Computed values

PBEsol gives half-Heusler yttrium platinum bismuth (remark: without LO-TO splitting) a highest Γ-point phonon frequency of 164 cm⁻¹.
LDA gives Ba₂ZrTiO₆ [P4/mmm, No. 123] (uniaxially strained by +1.5% along [001]) (remark: doubtful) an orientationally averaged effective hole mass (harmonic average) of 1.246 m_e and a σ (uniaxial, tension positive) of 3.760 GPa.
PBEsol gives ZrHfSiO₆ [P2, No. 3] a length of lattice vector a of 5.711 angstrom, a b lattice parameter of 6.391 angstrom, a unit cell dimension c of 5.734 angstrom, a crystallographic density Dx of 3.502 g/cm^3, a mean nearest-neighbour (NN) spacing of 1.768 angstrom and a ∠(a, c) of the conventional cell of 116.9 degrees.
r²SCAN+D4 predicts that AlB₃N₄ [P3m1, No. 156] (+2% biaxial strain in (112̄0), no Poisson relaxation) has a calculated band gap Eg of 4.03 eV.
r²SCAN+rVV10 predicts that PbZrO₃ (lead(II) zirconate) [P4mm, No. 99] (+2% isotropic strain within the (001) plane) has an orientationally averaged effective hole mass (harmonic average) of 0.631 m_e.
MACE-MPA-0 (machine-learned potential) predicts that ZrTi₂N₂O [I4mm, No. 107] has a bulk elastic modulus of 251 GPa.
PBEsol predicts that SmMn₂AlAs [I4mm, No. 107] has a crystallographic density Dx of 7.101 g/cm^3, a mean nearest-neighbour (NN) spacing of 2.542 angstrom, a length of lattice vector a of 3.939 angstrom, a unit cell dimension c of 10.91 angstrom and a ⟨d⟩ from the Sm site to its 16 NNs of 3.226 angstrom.
mBJ gives Zn₂SnSiO₆ [R3, No. 146] (+1.2% isotropic strain within the (0001) plane) a calculated lowest direct band-gap energy E_dir of 4.231 eV.
PBE predicts that LiInPCl [P6̄m2, No. 187] has an enthalpy of formation of -0.38 eV per atom.
BLYP predicts that ScF₃ (scandium(III) fluoride) [Pm3̄m, No. 221] has a G_Hill of 36.91 GPa, a Young's modulus (Voigt–Reuss–Hill average) of 97.75 GPa, a C11 of 249.7 GPa, a C12 of 14.03 GPa and a C44 of 12.37 GPa.
PBE gives Zn₂SSe [P4̄m2, No. 115] (remark: doubtful: it includes the strain energy of another functional's geometry) a total-energy difference E − E_P3m1 of -6.12 meV atom⁻¹.
PBEsol predicts that Co₄GeSi₃ [R3, No. 146] (uniaxially strained by +1.5% along [0001]) has a volume per atom of 11.0 A^3/atom.